Calculated properties

| Formula | Symmetry | System | Theory | Remark | Result |
|---|---|---|---|---|---|
| BaTiO3 | P4mm | cleavage on the (110) plane, tetragonal perovskite structure, a cut that shares one atomic plane's atoms between the two sides, with O outermost on both sides | r2SCAN+rVV10 on r2SCAN geometries | not checked against measurements; in r2SCAN the structure is unstable, or nearly so, even before it's strained; may depend on the slab's thickness | relaxed work of separation (both faces together, in the 1×1 cell) 2.89 J/m² |
| addition reaction MoO2(acac)2 + N2H4 → MoO(NH2NH)(acac)2(OH) in the gas phase | - | acac: acetylacetonate | ωB97X-D3(BJ) | - | Hirshfeld charge on the Mo in the first reactant 0.93 e; H-N distance (reacting bond in the second reactant) 1.02 Å; H-N Mayer bond order (reacting bond in the second reactant) 0.99 |
| SiH3Cl* → SiH3* + Cl* step on PtSi(011) with Si termination, axes b < a < c, and 17.7 Pt per nm² preadsorbed | - | A = 1.58 nm² | optB88-vdW//rev-vdW-DF2 | the same calculation in rev-vdW-DF2 missed its lab check on clean surfaces' barriers; a bond is so stretched that an adsorbate may be little more than its pieces; the path may rise further; only an estimate, as no saddle converged; further bonds break past the saddle; the top lies below the separated reactants or products | reverse activation barrier from the separately adsorbed products 1.08 eV |
| amorphous In-Zn oxide (In:Zn = 1:2) | - | O atom (bonded to 2 In and 2 Zn; 3.30 Å from the defect) at an O vacancy (charge 0; the missing O was bonded to 2 In and 2 Zn; nearest metals In at 1.5 Å, Zn at 1.9 Å, Zn at 2.4 Å, In at 2.5 Å and Zn at 2.9 Å) | LAK on r2SCAN geometries | such values missed their lab check; a learned potential made the glass; includes a lasting rearrangement of the glass | quadrupole coupling C_Q of ¹⁷O 1.81 MHz |
| gas-phase reaction Bi(SiH3)3 → Bi(SiH3)2 + SiH3 | - | - | a collision-limit estimate on ωB97M(2)//PBE0-D3(BJ) | not checked against measurements | log10 of an upper bound on the high-pressure rate constant in s⁻¹ (300 °C) -2.0; log10 of an upper bound on the high-pressure rate constant in s⁻¹ (400 °C) 1.0 |
| monoclinic HfO2 | #14 | Lu_{Hf}-Y_{Hf}, charge -1, spin 1/2, about C1 symmetry, nucleus: O with 1 Hf at 2.10 Å, 1 Lu at 2.24 Å and 1 Y at 2.34 Å, with the most spin | HSE | this charge is never the stable one | principal ¹⁷O hyperfine value (smallest in size) 80.1 MHz; principal ¹⁷O hyperfine value (middle in size) 80.2 MHz; principal ¹⁷O hyperfine value (largest in size) -287 MHz; core-polarization part of the isotropic ¹⁷O hyperfine coupling 103 MHz |
| cubic RhSi | #198 | B20 structure, shear plane (001), shear direction [010], other stress components held at zero | r²SCAN | this method missed its lab check | ideal shear strength (first peak of the true stress) 11.6 GPa; ratio of the ideal strength to the shear modulus 0.113 |
| reaction Ir(Me-amd)(CO)2* → Ir(Me-amd)(CO)* + CO* on Ir(111) precovered with 11.2 Al per nm² | - | 1.61 nm² cell, Me-amd: N,N'-dimethylacetamidinate | optB88-vdW//rev-vdW-DF2 | the same calculation in rev-vdW-DF2 missed its lab check on clean surfaces' barriers; the surface itself rearranges; an adsorbed state may be short-lived; the barrier may be far too high, as the path may not begin at the reactant's lowest pose; the search may have missed a lower arrangement of the layer | activation barrier from the adsorbed reactant 1.65 eV |
| reaction Rh(CH2CHCHCH2)(Cp)* → Rh(Cp)* + CH2CHCHCH2* on Rh(211) precovered with 7.9 NH per nm² | - | A = 1.78 nm² | optB88-vdW//rev-vdW-DF2 | the same calculation in rev-vdW-DF2 missed its lab check on clean surfaces' barriers; it binds differently on the clean surface | energy of the transition state less that on the clean surface, both relative to the gas 3.17 eV |
| alpha-cristobalite SiO2 (101) surface carrying 4.9 × 10¹⁴ single silanols/cm² | - | band of the antisymmetric N-H stretch of NH2 bonded to Hf (one mode per cell) at the reacting site after the step O-HfI3* + NH3 → O-HfI2(NH2)* + HI (earlier: HfI4 binds at O-H and loses I as HI), simulation cell of 1.6 nm² | GGA-PBEsol | not checked against measurements; another conformer than in r2SCAN+rVV10; the product may have lower forms; rough, from few k-points | infrared intensity (per cell, summed over both in-plane directions) 4.9 km/mol |
| monoclinic ZrO2 | #14 | point defect Cr_{Zr}, charge 0, spin 1, about C1 symmetry, nucleus: O with 1 Cr at 2.02 Å and 3 Zr at 2.19 to 2.30 Å, 2.02 Å from the atom with the most spin | HSE | - | net p spin on the atom (in its PAW sphere) -0.021 electrons |
| the gas-phase dissociative electron attachment e⁻ + Htriaz → (CH3)2CHNNNH + iPr⁻ | - | parent molecule: 1,3-diisopropyltriazene | CCSD(T)//ωB97X-D3(BJ) | not checked against measurements | thermochemical threshold energy at 0 K 3.56 eV |
| wurtzite GaN | P63mc | P on N's site next to S on N's site, charge +1, C1 symmetry, local vibrational mode: the highest of 3, in a phonon gap | RPBE at r2SCAN's lattice | its lab check passed, but had no case like this | harmonic wavenumber 492 cm-1 |
| wurtzite-structure ZnO with 12.5% cation-site occupancy by gallium and 6.25% charge-compensating metal-site vacancies | - | fully relaxed, single Zn39Ga6O48 SQS | HSE | the same calculation in r2SCAN+rVV10 missed its lab check | optical permittivity perpendicular to c 3.57; optical permittivity along c 3.62 |
| gaseous Sn(nBu)Cl2 | - | name: butyldichlorotin | G0W0@ωB97X-D3(BJ)//ωB97X-D3(BJ) | not checked against measurements | binding energy of occupied level 7 (counted from the highest, with levels of like energy grouped) 12.0 eV; binding energy of occupied level 8 (counted from the highest, with levels of like energy grouped) 12.2 eV; binding energy of occupied level 9 (counted from the highest, with levels of like energy grouped) 12.2 eV; binding energy of occupied level 10 (counted from the highest, with levels of like energy grouped) 12.7 eV; binding energy of occupied level 11 (counted from the highest, with levels of like energy grouped) 12.7 eV; binding energy of occupied level 12 (counted from the highest, with levels of like energy grouped) 14.0 eV |
| 4H-SiC | P63mc | O on C's site next to a vacancy of C, on the hexagonal site of C and the quasi-cubic site of C, net spin 0 μB at charge +2 and 1 μB at charge +1 | HSE06 + one-dimensional multiphonon theory | such values missed their lab check badly, and real capture can be far faster | direct multiphonon capture cross-section at 300 K (hole capture at charge +1) 1.5e-19 cm²; direct multiphonon capture cross-section at 150 K (hole capture at charge +1) 1.4e-20 cm²; direct multiphonon capture cross-section at 450 K (hole capture at charge +1) 6.8e-19 cm²; direct multiphonon capture coefficient at 300 K (hole capture at charge +1) 1.4e-12 cm³/s; activation energy of the capture cross-section near 300 K (hole capture at charge +1) 0.09 eV |
| wurtzite GaN co-doped with Zn (25% of cation sites) and Ge (25% of cation sites) | - | σ = 0, monodomain, single SQS configuration, Ga24Zn12Ge12N48 | LDA | not checked against measurements | piezoelectric constant e33 0.72 C/m²; piezoelectric constant e31 -0.42 C/m²; piezoelectric constant e15 -0.30 C/m²; piezoelectric constant e31,f of a clamped film -0.61 C/m² |
| aqueous-phase scission of the Si–Si bond in SiH3-SiH3 (a molecular model of silicon) by HF | - | explicit solvation by 2 further H2O, 1 mol dm⁻³ etchant, by an associative mechanism | ωB97M-V/C-PCM//B3LYP-D4 | this method missed its lab check | Gibbs energy barrier at 25 °C (largest rise from the reactants or any minimum reached first) 137.0 kJ/mol; log10 of the Eyring rate per bond in s⁻¹ (25 °C, 1 mol/L of etchant) -11.2 |
| surface reaction MoBr4_ads → MoBr3_ads + Br_ads on Mo(110) with 10.7 × 10¹⁴ cm⁻² of preadsorbed O | - | A = 1.12 nm² | RPBE//rev-vdW-DF2 | a bond is so stretched that an adsorbate may be little more than its pieces; the layer rearranges into a higher form than its reference, and a lower one may exist; it may split as it lands; the layer has a lower arrangement that the search missed | activation barrier from the adsorbed reactant 0.06 eV |
| clean Si(111)(2×2), adatom–rest-atom model | - | Zr atom (in Cl3Zr; bonded to 3 Cl, and to 2 Si of the surface) of reacted ZrCl4 (split into Cl3Zr (on Si) and Cl (on Si)), adsorbate coverage of 0.65 per nm² | r2SCAN on r2SCAN+rVV10 geometries | the real surface's full reconstruction is left out; other products may be lower; less sure, as electrons probably drifted into a level that the hole pulls down | Bader charge of Zr (with the core hole, counting its charge) 1.79 e; adsorbate's gain of Bader electrons with the core hole (which overstates the charge transfer) 0.82 |
| α-Al2O3 | #167 | Ga_{Al}-Y_{Al}, charge +1, spin 1/2, about C1 symmetry, nucleus: Al with 6 O at 1.83 to 1.95 Å, 1.93 Å from the atom with the most spin | PBEsol on HSE06 geometries | the isotropic part lacks core polarization | isotropic ²⁷Al hyperfine coupling a -12.0 MHz; axial ²⁷Al hyperfine coupling b (A∥ = a + 2b) 0.88 MHz |
| amorphous In-Ga-Zn oxide (In:Ga:Zn = 1:4:1) | - | Zn atom (bonded to 4 O at 1.91 to 2.33 Å), defect-free, quenched sample 3 | LAK on r2SCAN geometries | such values missed their lab check; a learned potential made the glass | quadrupole coupling C_Q of ⁶⁷Zn -42.7 MHz |
| O-site Cl in amorphous Ga-Zn mixed oxide ([Ga]:[Zn] = 2:1) | - | averaged across sites | DD-PBE0 | a learned potential made the glass; not checked against measurements | Fermi level, counted upwards from the conduction band minimum, at which the ion takes two electrons and parts into a neutral O vacancy and a distant ion (charge +1) -0.48 eV |
| amorphous In-Zn-O with In:Zn = 2:1 | - | In atom (bonded to 5 O; 3.22 Å from the defect) at an O vacancy holding two H (charge +2; as one H on metal and a hydroxyl; the missing O was bonded to 3 In and 1 Zn; nearest metals In at 2.1 Å, In at 2.1 Å, In at 2.6 Å, Zn at 2.9 Å and In at 3.2 Å) | LAK on r2SCAN geometries | such values missed their lab check, which had only other elements; a learned potential made the glass; the sign means little, as η is near 1 | quadrupole coupling C_Q of ¹¹⁵In 156 MHz |
| decomposition of surface-bound RuO4 to surface-bound RuO3 and O on Ru(10-15) with 8.9 coadsorbed CO per nm² | - | A = 1.35 nm² | r2SCAN+rVV10//rev-vdW-DF2 | the same calculation in rev-vdW-DF2 missed its lab check on clean surfaces' barriers; the layer rearranges into a higher form than its reference, and a lower one may exist; the barrier may be too high, as the path starts above the reactants' lowest state; the search may have missed a lower arrangement of the layer; the saddle is mainly another motion than the bond's breaking | activation barrier from the adsorbed reactant 0.17 eV |
| a Ga dangling bond (backed by three N) with added NH2 near the interface of Al2SiO5 on GaN(0001) | - | 0.8 Å into the GaN from interface 1, the Ga face, (0001), of GaN against Al2SiO5 | HSE | one site in one model; the site was built around H, so may be tight; a lower structure may be missing; its depth differs with its charge; not checked against measurements | binding energy (positive if bound) relative to a free NH2 radical (charge +1 before and after) 0.16 eV |
| tetragonal NbAs | #109 | freestanding 1.13-nm-thick (112)-oriented thin film, thickness: 10 atomic layers, termination: asymmetric (Nb on top), adsorbate: H (ordered, top side only), coverage: 3.2 atoms/nm² | r²SCAN | magnetic here, unlike the bulk, perhaps spuriously; functionals differ widely on its moments | density of states at the Fermi level (per atom of the conductor) 0.184 states/(eV atom) |
| tetragonal TiO2 | #141 | anatase, pulled along [001] with all other stresses relaxed to zero | r²SCAN | - | transverse strain (perpendicular to the load and to [100], at 15% tensile strain) -4.4 % |
| Si₂Ge-back-bonded Ge dangling bond near the interface of SiO2 with strain-free Si0.25Ge0.75(001) | - | 1.4 Å into the Si0.25Ge0.75 from interface 1, total charge +1, reaction: Ge-H → bare Ge + H in a nearby bond | r2SCAN + harmonic transition-state theory | one path at one site in one model; only H's modes are counted; no tunnelling; the same calculation in HSE06 missed its lab check | kinetic isotope effect on the reverse rate, hydrogen over deuterium (at 125 °C) 1.7; kinetic isotope effect on the reverse rate, hydrogen over deuterium (at 400 °C) 1.5 |
| the reaction Al(CH3CH(CH2)CH3)2(Cp)* → Al(CH3CH(CH2)CH3)2* + (Cp)* on Al/Co-terminated CoAl(110) | - | - | rev-vdW-DF2 | this method missed its lab check; an adsorbate's ring lies on the surface, and has nearly left its metal; the barrier may be too low, as DFT didn't follow the whole path | activation barrier from the adsorbed reactant 0.61 eV |
| thermally activated (plasma-free) ALD of CoSi on CoSi(100) exposing both Co and Si, exposures in the order CoCl2, SiHCl3, H2 | - | doses: 10 Pa for 2 s then 100 Pa for 10 s then 100 Pa for 10 s, with 5 s purges | a mean-field microkinetic model on r2SCAN+rVV10//rev-vdW-DF2 (worse than guessing on published processes) | this model missed its lab check; growth may be false or begin too cold, as the functionals may put it too far downhill; growth from the precursor alone may be false; some by-products' volatility is assumed; the slab's lower magnetic state isn't used; near this end, the deposit may be partly another silicide or the metal | highest temperature of the ALD window (scanned from 50 to 400 °C) 300 °C |
| the reaction Al(acac)* → Al* + acac* on Al/Cu-terminated θ-CuAl2(101) | - | acac: acetylacetonate | rev-vdW-DF2 | this method missed its lab check; DFT didn't follow the whole path | activation barrier from the adsorbed reactant 0.75 eV |